r2SCAN+rVV10 predicts that the (001) facet of Ba2 Br1 P7 (P21/m, #11) (terminated by P over P and Ba) has a Δz of surface P (positive away from the slab center) of 0.05 Å.
r2SCAN with HSE06 band edges predicts that a V_O center in orthorhombic Bi2SiO5 (Cmc21, #36) (Wyckoff 8b, (x, y, z) = (0.25, 0.49, 0.22)) (remark: further charges may be stable) has an E(2+/0) - E_VBM of 2.57 eV and an E_CBM - E(2+/0) of 1.45 eV.
DFT (r2SCAN) predicts that the (0001) facet of Ag2 La1 Sn2 Y1 (P3m1, #156) (terminated by La over Sn and, on the other side, terminated by Ag over Sn) has a mean E_surf of 1.21 J m⁻² and a mean direction-averaged surface stress (tensile positive) of 0.7 N/m.
DFT (r2SCAN) gives the (001) surface of Pr(HF)(BF4)2F (P21/m) (ending in half a plane of F over F) a specific surface energy of 0.59 J m⁻².
DFT (r2SCAN) predicts that the (110) facet of inverse spinel Zn2SnO4 (P4122, #91) (terminated by half a layer of Zn over ZnO, from the bulk band edges) has a valence band maximum below the vacuum level of 6.36 eV. Experiment gives Zn2SnO4 (Fd-3m) an ionisation energy of 7.94 eV.
DFT (r2SCAN) gives the (10-11) surface of SiC (P63mc) (ending in Si over C, SiC (out of Si3C3) and Si and, on the other side, ending in Si2C2 (out of Si3C3) over Si2C2) a mean E_surf of 3.59 J m⁻² and a mean direction-averaged surface stress (tensile positive) of -0.5 N/m. In the lab, SiC (hexagonal, P63mc) shows a mean surface energy of 3 J/m².
DFT (r2SCAN) gives the (001) surface of Mo2NiB2 (Immm) (ending in Mo over Mo) a work function of 4.57 eV.
r2SCAN+rVV10 gives the (110) facet of chalcopyrite In0.5Ga0.5Sb (terminated by Sb over InGa, from the bulk band edges) an EA of 4.40 eV.
DFT (r2SCAN) gives the (110) surface of YRh3Si2 (Imma) (ending in half a plane of Rh over Si) an isotropic surface stress f (tensile positive) of 1.2 N/m.
hybrid DFT (HSE06) gives the Si_In–Ga_In center in cubic In2O3 an E(2+/+) - E_VBM of 0.65 eV and an E_CBM - E(2+/+) of 1.95 eV.
hybrid DFT (HSE06) gives the V_Al–Mg_Al center in θ-Al2O3 (remark: Mg_Al–v_Al(-3) may not be converged; Mg_Al–v_Al can rearrange into a lower defect) a net magnetic moment of the defect with charge -3 of 1 μB.
DFT (r2SCAN) gives the (210) surface of rock-salt CaO (Fm-3m) (ending in CaO over CaO, from the bulk band edges) a valence band maximum below the vacuum level of 4.40 eV.
r2SCAN with HSE06 band edges predicts that a N_S center in Ge1 In2 S4 (Pnma, #62) (growth environment most conducive to this defect, lattice site 4c (0.09, 0.25, 0.45)) has a midgap formation energy of 2.30 eV.
r2SCAN with HSE06 band edges predicts that a H_i center in As2 O9 Zn4 (P21/c, #14) (growth conditions giving the lowest defect formation energy) has an energy of formation for net charge +1 with the electron chemical potential at the VBM of -2.05 eV, an energy of formation for net charge 0 with the electron chemical potential at the VBM of 1.71 eV and an energy of formation for net charge -1 with the electron chemical potential at the VBM of 5.69 eV.
hybrid DFT (HSE06) gives As1 Ce1 N1 Sn1 (R-3m, #166) a calculated bandgap in the monolayer limit of 1.56 eV.
hybrid DFT (HSE06) gives the nitrogen–vacancy pair moving on the oxygen sublattice in O4 Si1 Zr1 (I41/amd, #141) (zircon-type, q = -1) (remark: At the highest saddle the closed shell isn't the lowest electronic state) an E_mig for 3D diffusion of 4.21 eV and a highest solute-jump saddle-point energy Esp of 4.14 eV.
r2SCAN+rVV10 predicts that the (112) facet of Bi1 F1 Se2 Sr1 (P4/nmm, #129) (terminated by SrSe over Bi) has a Δz of surface Se (positive away from the slab center) of -0.06 Å and a Δz of surface Sr (positive away from the slab center) of -0.40 Å.
DFT (r2SCAN) predicts that the (10-11) facet of shandite-type Pd3Pb2Se2 (terminated by half a layer of PdPb over Se) has a Δz of surface Pd (positive away from the slab center) of -0.33 Å and a Δz of surface Pb (positive away from the slab center) of -0.32 Å.
DFT (r2SCAN) predicts that the O_i–Mg_Si center in β-Si3N4 (remark: the host may rearrange around Mg_Si–O_i(-4); Mg_Si–O_i(-4) may not be converged; Mg_Si–O_i can rearrange into a lower defect; the host may rearrange around O_i(-2)) has a binding energy Eb (Mg_Si′′ + O_i′′ ⇌ (Mg_Si-O_i)′′′′, isolated defects minus complex) of -1.28 eV.
r2SCAN+rVV10 gives the (100) surface of C3H8Cl5N2NaO2Os (P-1) (ending in H over H, C (out of CHN), N (out of HNClO), Cl, C, HClO (out of HNClO), H, HN (out of CHN), C, NaOs and H) an isotropic surface stress f (tensile positive) of 0.0 N/m.
hybrid DFT (HSE06) predicts that the (0001) surface of ZnIrF6 (R-3) (ending in half a plane of Zn over 3 F, from the bulk band edges) has an EA of 7.92 eV.
hybrid DFT (HSE06) gives Si on Zn's site next to interstitial H in wurtzite ZnO (P63mc) an E(3+/+) - E_VBM of 2.28 eV and an E_CBM - E(3+/+) of 0.25 eV.
r2SCAN+rVV10 gives a self-localized hole in ordered In0.75Al0.25Sb (I-42m, #121) (remark: no self-trapped carrier was found) an EST of 0.00 eV.
r2SCAN with HSE06 band edges gives a V_Ca center in Al2 Ca4 O11 Si2 (C2, #5) (at (0, 0, 0) on Wyckoff site 2a, growth optimized to form this defect) (remark: further charges may be stable) an energy of formation for net charge -1 with the electron chemical potential at the VBM of 3.37 eV and an energy of formation for net charge -2 with the electron chemical potential at the VBM of 5.17 eV.